Calculated properties

Compound & System & Functional & Remark & Equilibrium trap charge state with EF at Ev of a-InGaZnO4 [e] \\
\hline
substitutional C on the O site near the a-SiO2/a-InGaZnO4 interface, model 2 & a-SiO2 side of interface 1, d = 1.7 Å & HISS & one site in one model; shallow levels aren't counted; includes a wider rearrangement of the stack; a more oxidized form may be more stable & 4 \\
carbon on the oxygen site with added fluorine near the interface of a-Al2O3 on a-InGaZnO4 & a-InGaZnO4 side of interface 1, d = 2.8 Å & HISS & one site in one model; shallow levels aren't counted; includes a wider rearrangement of the stack & 5 \\